Simulation summary

The band of the Si-H stretch of SiH bonded to Si (one mode per cell) at the reacting site after the step SiH3* → SiH* + H2(g) (at two bonded surface atoms (Si-SiH3 and Si-H)) on otherwise H-covered Si(110) (1.3 nm² cell) was studied in rev-vdW-DF2 (remark: not checked against measurements; the product may have lower forms), where its IR band intensity per simulation cell (electric field along the surface normal) equals 6.0 km/mol.
Within PBEsol, the band of the Hf-N stretch of N bonded to two C and Hf (mixed with the rock of CH3 bonded to C; 2 modes per cell) at the reacting site after the step O-H* + O-Hf(NEtMe)3* → (O)2Hf(NEtMe)2* + HNEtMe (earlier: Hf(NEtMe)4 binds at O-H and loses NEtMe as HNEtMe) on amorphous SiO2 surface with 4.1 OH groups per nm² (1.5 nm² cell) (remark: not checked against measurements; one small patch, and a learned potential made the glass; the product may have lower forms; rough, from few k-points) is found to have an integrated IR absorption intensity per cell, summed over both in-plane polarisations of 38 km/mol.
The band of the symmetric N-H stretch of hydrogen-bonded NH2 bonded to Si (the lower in wavenumber of 2 such; 2 modes per cell) at the reacting site after the step N-MoF5* + N2H4 → N-MoF4(NHNH2)* + HF (earlier: MoF6 binds at N-H and loses F as HF; one surface proton had also moved) on β-Si3N4(0001) with surface densities of 6.0 nm⁻² for NH2 and 6.0 nm⁻² for NH (1.5 nm² cell) was studied in PBEsol (remark: not checked against measurements; the product may have lower forms), where its IR band intensity per simulation cell (electric field along the surface normal) equals 11 km/mol.
Within PBEsol, the band of the Ge-H stretch of GeH bonded to three Ge (one mode per cell) at the reacting site after the step Ge-H* + HfCl4 → Ge-HfCl3* + HCl on 2×1-reconstructed (100) face of germanium with one hydrogen atom chemisorbed on every dimer atom (1.3 nm² cell) (remark: not checked against measurements; the product may have lower forms; rough, from few k-points) is found to have an integrated IR absorption intensity per cell, summed over both in-plane polarisations of 23 km/mol.
The band of the bend of NH bonded to C and Hf (mixed with the skeletal bend at OH bonded to two Hf; the lower in wavenumber of 2 such; one mode per cell) at the reacting site after the step OH* + aniline → NHPh* + H2O on hydroxylated m-HfO2(-111) surface (OH coverage: 2.3 nm⁻² terminal, 2.3 nm⁻² bridging) (1.3 nm² cell) was studied in r2SCAN+rVV10 (remark: not checked against measurements; the product may have lower forms; less sure, as it couples to atoms that were held), where its IR band intensity per simulation cell (electric field along the surface normal) equals 37 km/mol.
Within r2SCAN+rVV10, the band of the rock of CH3 bonded to N (the 2nd highest in wavenumber of 3 such; one mode per cell) at the reacting site before the step NMe2* + H* → HNMe2 (earlier: HNMe2 dissociates at a bond to H) on clean (0001) surface of ruthenium (1.0 nm² cell) (remark: not checked against measurements) is found to have an IR band intensity per simulation cell (electric field along the surface normal) of 0.6 km/mol.
The band of the bend of OH bonded to Al (one mode per cell) at the reacting site before the step O-H* + SiMe3(NMe2) → O-SiMe3* + HNMe2 on amorphous Al2O3 surface with 7.2 OH groups per nm² (1.1 nm² cell) was studied in r2SCAN+rVV10 (remark: not checked against measurements; one small patch, and a learned potential made the glass), where its IR band intensity per simulation cell (electric field along the surface normal) equals 100 km/mol.
The band of the O-H stretch of weakly hydrogen-bonded OH bonded to Al (the higher in wavenumber of 2 such; one mode per cell) on AlN(0001) with 0.75 ML OH and 0.25 ML H2O on the top-layer Al atoms (1.0 nm² cell) was studied in rev-vdW-DF2 (remark: not checked against measurements; the slab has an unscreened polarization field), where its IR band intensity per simulation cell (electric field along the surface normal) equals 4.6 km/mol.